When the product complex of the gas-phase protolysis Rh(cod)Cp + N2H4 → Rh(NH2NH)(cod) + CpH (singlet; cod: 1,5-cyclooctadiene) is calculated with ωB97X-D3(BJ), the entropy change from the isolated reactants at 298 K and 1 bar is -188.1 J/(mol K) and the sum of Hirshfeld charges on the atoms of the first reactant is 0.01 e.